Calculated properties

Hf3ZrS7Te (Pm), neutral H interstitial, 24-atom cell, from the pure elements | HSE06+D3(BJ) (remark: doubtful: it includes the strain energy of another functional's geometry) | ΔE$_f$: 0.9 eV
monoclinic ordered Sn$_{0.4}$Ge$_{0.3}$Si$_{0.3}$ (Cm), neutral vacant Si site (Va$_\text{Si}$) (site 1 of 3), 30-atom cell, μ$_i$ = μ$_i$(pure element) | hybrid DFT (HSE06) (remark: doubtful: it includes the strain energy of another functional's geometry) | ΔE$_f$: 2.8 eV
monoclinic AuCu$_4$Si (C2/m), neutral antisite Si on the Au sublattice (Si$_\text{Au}$), 24-atom cell, μ$_i$ = μ$_i$(pure element) | hybrid DFT (HSE06) (remark: doubtful: it includes the strain energy of another functional's geometry) | ΔE$_f$: 0.0 eV
monoclinic PbCd$_5$S$_2$Se$_4$ (Cm), neutral vacant Cd site (Va$_\text{Cd}$) (site 5 of 5), 36-atom cell, μ$_i$ = μ$_i$(pure element) | hybrid DFT (HSE06) (remark: doubtful: it includes the strain energy of another functional's geometry) | ΔE$_f$: 3.1 eV